Calculations on the neutral P self-interstitial (P_i) in Ga4P3As [P-4m2] (32-atom host supercell) with PBE yield a maximum host-atom displacement of 0.650 Å.
With PBEsol, we obtain for Cu substituting for Li in NaLiHg [P-6m2] (1 in 12) a density of states within about 0.4 eV of the Fermi energy of 0.464 states/eV per atom.
Calculations on a Rh3Te4(001) slab [C2/m] (11.9-Å-thick slab) with PBE yield an E_vac − E_F of 4.7 eV.
Calculations on an orthorhombic TiNiSi(100) slab [Pnma] (6.1-Å-thick slab) with r2SCAN yield an E_vac − E_F of 4.7 eV.
Calculations on thallium hexafluorophosphate [R-3m] with HSE06@PBE yield a calculated width of the largest electronic gap close to E_F of 7.133 eV and a calculated energy gap between occupied and unoccupied states of 7.133 eV.
Calculations on a CaAg(100) slab [Cmcm] (6.1-Å-thick slab) with LDA yield a density of states within about 0.2 eV of the Fermi energy of 0.473 states/eV per atom.
Calculations on MgZnSn2O6 [R3] with LDA yield a calculated energy gap of 1.7 eV.
With PBE, we obtain for Ge3C [P-4m2] a density of states within about 0.4 eV of the Fermi energy of 0.135 states/eV per atom.
With PBE, we obtain for Ca3SiO [Pm-3m] (remark: doubtful) a polycrystalline P-wave velocity of 6.941 km/s, a S-wave velocity of the polycrystalline material of 4.344 km/s and a Debye temperature from elastic constants of 516.8 K.
With r2SCAN, we obtain for P substituting for Te in SnGeSTe [R3m] (1 in 7) a unit-cell edge length a of 4.052 Å, a lattice parameter c of 22.21 Å, an average of the 3 shortest interatomic distances from the doping site of 2.466 Å and a volume change per atom of -2.095 %.
With PBEsol, we obtain for a Mg-for-Ti substitution (Mg_Ti) in TiTaMo2 [Fm-3m] (1/8 substitution) a unit-cell edge length a of 6.337 Å, an average of the 8 shortest interatomic distances from the doping site of 2.768 Å and a volume change per atom of 0.349 %.
Calculations on an Ag-for-Cu substitution (Ag_Cu) in Ru3Cu [P-6m2] (25% Ag-doped) with PBE yield a unit-cell edge length a of 2.713 Å, a lattice parameter c of 8.690 Å, an average of the 12 shortest interatomic distances from the doping site of 2.740 Å and a volume change per atom of 2.254 %.